rev-vdW-DF2 on r2SCAN+rVV10 geometries run on MgAl₂O₄ in the amorphous state, one Kr atom, lowest-energy site in one cell, centered 1.63 Å from the nearest atom of the pristine glass, shortest contact Kr–O 2.63 Å (remark: not checked against measurements; a learned potential made the glass; bonds of the glass change) finished: solution energy (from the free gas, negative if bound) = 2.90 eV
RPBE on r2SCAN geometries run on cobalt disilicide [Fm3̄m], Zn_Co (remark: not checked against measurements) finished: solution energy (against bulk Zn and bulk Co) = 2.17 eV
RPBE on r2SCAN geometries run on niobium trialuminide [I4/mmm], Rh_Al, lowest-energy inequivalent site (remark: not checked against measurements) finished: solution energy (against bulk Rh and bulk Al) = -0.06 eV
optB86b-vdW on r2SCAN geometries run on dititanium nitride [P4₂/mnm], vanadium interstitial (remark: not checked against measurements) finished: solution energy (against bulk V) = 4.37 eV
r2SCAN+rVV10 on rescaled r2SCAN geometries run on TaSi2 [P6222], C trapped at a vacancy of Ta, C next to 4 Si, including the vacancy's formation, C taken from diamond, removed Ta referred to the pure element (remark: not checked against measurements) finished: solution energy (without zero-point energy) = 5.88 eV
PBEsol on r2SCAN geometries run on TiSi [Pnma], Nb on Ti's site (remark: not checked against measurements) finished: solution energy (against bulk Nb and bulk Ti) = 0.29 eV
RPBE on r2SCAN geometries run on additional palladium atom in the amorphous Ta₄N matrix, inserted into the largest voids, then relaxed, average over sites (remark: not checked against measurements; a learned potential made the glass) finished: solution energy (against bulk Pd) = -0.57 eV
PBEsol on r2SCAN geometries run on divanadium nitride [P3̄1m], Fe_V, rich limits from the elemental reference phases or the onset of spontaneous vacancy formation, neglecting secondary compound phases (remark: not checked against measurements) finished: solution energy (V-rich, Fe from bulk Fe) = 1.70 eV, solution energy (N-rich, Fe from bulk Fe) = 0.01 eV
PBEsol on r2SCAN geometries run on zirconium boride [P6/mmm], Fe_Zr, rich limits from the elemental reference phases or the onset of spontaneous vacancy formation, neglecting secondary compound phases (remark: not checked against measurements; may not be converged with the cell's size) finished: solution energy (Zr-rich, Fe from bulk Fe) = 4.22 eV, solution energy (B-rich, Fe from bulk Fe) = 0.97 eV
rev-vdW-DF2 on r2SCAN+rVV10 geometries run on La₂Si₂O₇ in the amorphous state, one Kr atom, lowest-energy site in one cell, centered 2.86 Å from the nearest atom of the pristine glass, shortest contact Kr–O 3.01 Å (remark: not checked against measurements; a learned potential made the glass) finished: solution energy (from the free gas, negative if bound) = 0.08 eV
RPBE on r2SCAN geometries run on molybdenum monocarbide [P6̄m2], Zn_C, rich limits from the elemental reference phases or the onset of spontaneous vacancy formation, neglecting secondary compound phases (remark: not checked against measurements) finished: solution energy (Mo-rich, Zn from bulk Zn) = 5.30 eV, solution energy (C-rich, Zn from bulk Zn) = 5.67 eV
optB86b-vdW on r2SCAN geometries run on HfN [Fm-3m], Fe on N's site (remark: not checked against measurements) finished: solution energy (against bulk Fe and N2) = 6.05 eV
optB86b-vdW on r2SCAN geometries run on vanadium aluminium carbide [P6₃/mmc], Li_V (remark: not checked against measurements) finished: solution energy (against bulk Li and bulk V) = 1.91 eV
PBEsol on rescaled r2SCAN geometries run on Ni₂Al₃ [P3̄m1], Clᵢ, Cl at its most stable position, relative to Cl₂ gas (remark: not checked against measurements; the lowest interstitial has a host atom off its site, which may take a high barrier to reach; in the undisturbed crystal it would dissolve less, bind to vacancies much more strongly and perhaps move faster) finished: solution energy (without zero-point energy) = 1.67 eV, solution energy (with zero-point energy from r2SCAN) = 1.69 eV
r²SCAN run on osmium [P6₃/mmc], N at a vacancy trap site, N adjacent to 3 Os, relative to the vacancy-free host and N₂ gas (remark: not checked against measurements) finished: solution energy (without zero-point energy) = 4.41 eV, solution energy (with zero-point energy) = 4.43 eV
r²SCAN run on dinickel silicide [Pnma], Bi_Ni, lowest-energy inequivalent site (remark: not checked against measurements) finished: solution energy (against bulk Bi and bulk Ni) = 5.91 eV